Simulation summary

Q: What does PBE0-D3(BJ)//ωB97X-D3(BJ) give for the TaF(NH₂)⁺ + F + 2e⁻ channel in electron ionization of gaseous TaF₂(NH₂) (remark: not checked against measurements; a ground state's spin is unsure)?
A: The thermochemical threshold at 0 K is 13.54 eV.

Q: What does ωB97M-V//ωB97X-D3(BJ) give for the I⁻ + NI₂⁺ ion-pair channel of gas-phase NI₃ under electron impact (remark: not checked against measurements; a ground state's spin is unsure)?
A: The thermochemical threshold at 0 K is 6.95 eV.

Q: What does ωB97M-V//ωB97X-D3(BJ) give for the gas-phase dissociative ionization e⁻ + GeMe2(NMe2) → GeMe2⁺ + NMe2 + 2 e⁻ (remark: not checked against measurements)?
A: The thermochemical threshold at 0 K is 9.78 eV.

Q: What does CCSD(T)//ωB97X-D3(BJ) give for the fragmentation of gaseous Y(SiH₃)₃ into Y(SiH₃)₂ and SiH₃⁻ upon electron capture (remark: not checked against measurements)?
A: The thermochemical threshold at 0 K is 1.14 eV.

Task: estimate the PBE0-D3(BJ)//ωB97X-D3(BJ) result for the gas-phase dissociative electron attachment e⁻ + Si(NMe2)(OEt) → Si(OEt)⁻ + NMe2 (remark: not checked against measurements).
Answer: thermochemical threshold at 0 K 3.26 eV

Q: What does CCSD(T)//ωB97X-D3(BJ) give for the O⁻ + MoOClI⁺ ion-pair channel of gas-phase MoO₂ClI under electron impact (remark: not checked against measurements; some of this molecule's thresholds have a large triples correction)?
A: The thermochemical threshold at 0 K is 13.58 eV.

Q: What does PBE0-D3(BJ)//ωB97X-D3(BJ) give for the gas-phase dissociative electron attachment e⁻ + GeMe2F → GeMe2 + F⁻ (remark: not checked against measurements; a structure keeps a stray imaginary mode)?
A: The thermochemical threshold at 0 K is 1.13 eV.

Q: What does B2GP-PLYP-D3(BJ)//ωB97X-D3(BJ) give for the gas-phase dissociative electron attachment e⁻ + Nb(NtBu)(NEt2)3 → Nb(NEt2)3 + NtBu⁻ (remark: not checked against measurements)?
A: The thermochemical threshold at 0 K is 5.89 eV.

Q: What does B2GP-PLYP-D3(BJ)//ωB97X-D3(BJ) give for the reaction TaF₂(OH)(g) + e⁻ → TaF(OH)(g) + F⁻(g) (remark: not checked against measurements; a ground state's spin is unsure)?
A: The thermochemical threshold at 0 K is 3.32 eV.

Task: estimate the r2SCAN-D4//ωB97X-D3(BJ) result for the gas-phase dissociative electron attachment e⁻ + ZrCpBr → ZrCp + Br⁻ (remark: not checked against measurements; a ground state's spin is unsure).
Answer: thermochemical threshold at 0 K 1.61 eV

Q: What does PBE0-D3(BJ)//ωB97X-D3(BJ) give for the gas-phase dissociative electron attachment e⁻ + GeMeEt → GeEt⁻ + CH3 (remark: not checked against measurements)?
A: The thermochemical threshold at 0 K is 1.76 eV.

Task: estimate the r2SCAN-D4//ωB97X-D3(BJ) result for the gas-phase dissociative electron attachment e⁻ + InPhCl2 → InCl2 + Ph⁻ (remark: not checked against measurements).
Answer: thermochemical threshold at 0 K 1.95 eV

Task: estimate the ωB97M-V//ωB97X-D3(BJ) result for the gas-phase dissociative electron attachment e⁻ + OsF2 → OsF⁻ + F (remark: not checked against measurements).
Answer: thermochemical threshold at 0 K 3.56 eV

Task: estimate the ωB97M-V//ωB97X-D3(BJ) result for the gas-phase electron-impact dissociative ionization e + N₂H₂ → NH⁺ + NH + 2e (parent molecule: diazene) (remark: a ground state's spin is unsure).
Answer: thermochemical threshold at 0 K 18.68 eV

Q: What does r2SCAN-D4//ωB97X-D3(BJ) give for the reaction GeHCl(g) + e⁻ → GeCl(g) + H⁻(g) (remark: not checked against measurements)?
A: The thermochemical threshold at 0 K is 2.04 eV.

Task: estimate the r2SCAN-D4//ωB97X-D3(BJ) result for the gas-phase dissociative electron attachment e⁻ + Zn(OMe)2 → Zn(OMe) + OCH3⁻ (remark: not checked against measurements).
Answer: thermochemical threshold at 0 K 1.91 eV

Task: estimate the ωB97M-V//ωB97X-D3(BJ) result for the reaction InH₃(AsH₃)(g) + e⁻ → InH₂(AsH₃)(g) + H⁻(g) (remark: not checked against measurements).
Answer: thermochemical threshold at 0 K 2.36 eV

Task: estimate the CCSD(T)//ωB97X-D3(BJ) result for the gas-phase ion-pair formation e⁻ + CF3CH2CF3 → CF3CH2⁺ (rearranged) + CF3⁻ + e⁻ (parent molecule: 1,1,1,3,3,3-hexafluoropropane) (remark: not checked against measurements).
Answer: thermochemical threshold at 0 K 11.48 eV

Task: estimate the CCSD(T)//ωB97X-D3(BJ) result for the gas-phase ion-pair formation e⁻ + SnBrI3 → SnBrI2⁺ + I⁻ + e⁻ (remark: not checked against measurements).
Answer: thermochemical threshold at 0 K 7.15 eV

Task: estimate the CCSD(T)//ωB97X-D3(BJ) result for the gas-phase dissociative ionization e⁻ + BMe2(OiPr) → BMe2⁺ + OiPr + 2 e⁻ (remark: not checked against measurements).
Answer: thermochemical threshold at 0 K 12.05 eV

Task: estimate the PBE0-D3(BJ)//ωB97X-D3(BJ) result for the gas-phase ion-pair formation e⁻ + ZrCp(NH2)3 → ZrCp(NH2)2⁺ + NH2⁻ + e⁻ (remark: not checked against measurements).
Answer: thermochemical threshold at 0 K 8.92 eV

Q: What does ωB97M-V//ωB97X-D3(BJ) give for dissociative electron attachment to gas-phase Co(CO)(NO)(PH₃) producing Co(CO)(NO)⁻ and PH₃ (remark: not checked against measurements; spin-contaminated)?
A: The thermochemical threshold at 0 K is -0.44 eV.

Task: estimate the PBE0-D3(BJ)//ωB97X-D3(BJ) result for the F⁻ + SeF₂⁺ ion-pair channel of gas-phase SeF₃ under electron impact (remark: not checked against measurements).
Answer: thermochemical threshold at 0 K 9.30 eV

Q: What does r2SCAN-D4//ωB97X-D3(BJ) give for the gas-phase dissociative ionization e⁻ + RuCpEt(CO)2 → RuEt(CO)2 + Cp⁺ + 2 e⁻ (remark: not checked against measurements)?
A: The thermochemical threshold at 0 K is 11.82 eV.

Task: estimate the B2GP-PLYP-D3(BJ)//ωB97X-D3(BJ) result for the gas-phase dissociative ionization e⁻ + AlCl2(OSiH3) → AlCl2⁺ + SiH3O + 2 e⁻ (remark: not checked against measurements).
Answer: thermochemical threshold at 0 K 13.57 eV

Task: estimate the CCSD(T)//ωB97X-D3(BJ) result for the gas-phase EI fragmentation CF₃CH₂CHF₂ + e⁻ → [CHF₂CH₂]⁺ (rearrangement ion) + CF₃ + 2e⁻ (parent molecule: 1,1,1,3,3-pentafluoropropane).
Answer: thermochemical threshold at 0 K 11.90 eV

Task: estimate the r2SCAN-D4//ωB97X-D3(BJ) result for the gas-phase ion-pair formation e⁻ + SnH2Et2 → SnHEt2⁺ + H⁻ + e⁻ (remark: not checked against measurements).
Answer: thermochemical threshold at 0 K 9.00 eV

Task: estimate the PBE0-D3(BJ)//ωB97X-D3(BJ) result for the F⁻ + Ge(NH₂)₂⁺ ion-pair channel of gas-phase GeF(NH₂)₂ under electron impact (remark: not checked against measurements).
Answer: thermochemical threshold at 0 K 8.59 eV

Q: What does ωB97M-V//ωB97X-D3(BJ) give for the gas-phase dissociative ionization e⁻ + MoO2Cl(OEt) → MoO2(OEt)⁺ + Cl + 2 e⁻ (remark: not checked against measurements)?
A: The thermochemical threshold at 0 K is 12.80 eV.

Task: estimate the B2GP-PLYP-D3(BJ)//ωB97X-D3(BJ) result for the reaction CH₂I(g) + e⁻ → CH₂(g) + I⁻(g) (remark: not checked against measurements).
Answer: thermochemical threshold at 0 K -0.18 eV

Q: What does ωB97M-V//ωB97X-D3(BJ) give for the NbO₂⁺ + Cl + 2e⁻ channel in electron ionization of gaseous NbO₂Cl (remark: not checked against measurements)?
A: The thermochemical threshold at 0 K is 12.54 eV.

Task: estimate the B2GP-PLYP-D3(BJ)//ωB97X-D3(BJ) result for the gas-phase dissociative ionization e⁻ + AlCl3(AsH3) → AlCl2(AsH3)⁺ + Cl + 2 e⁻ (remark: not checked against measurements).
Answer: thermochemical threshold at 0 K 11.41 eV